rhombohedral Cr$_{3}$O$_{6}$V [R-3] was studied in r2SCAN+U+rVV10, where its volume per atom equals 9.8 Å^3/atom. Within HSE06+D3, 4H-S$_{2}$Sn is found to have a magnetic moment per atom of 0.00 μB per atom. cubic BeTi [Pm-3m] was studied in a learned potential, harmonic, on a structure that the potential relaxed and DFT didn't, where its lowest zone-center optical phonon frequency (MLIP, imaginary shown as negative) equals 477 cm⁻¹, its ω$_{max}$(Γ) (MLIP, no LO-TO splitting) equals 477 cm⁻¹, its phonon ω$_{min}$ over cell-doubling q (ML potential, < 0 if imaginary) equals 127 cm⁻¹, its frequency of the most unstable phonon mode with a machine-learned interatomic potential (negative, or 0 if all modes are stable) equals 0 cm⁻¹, its upper limit of the phonon spectrum predicted by an ML potential equals 530 cm⁻¹ and its mean phonon frequency ⟨ω⟩ (MLIP) equals 340 cm⁻¹. rhombohedral Ag$_{6}$Si$_{5}$Te$_{12}$Zn$_{3}$ [R3] was studied in r2SCAN, where its volume per atom equals 28.9 Å^3/atom.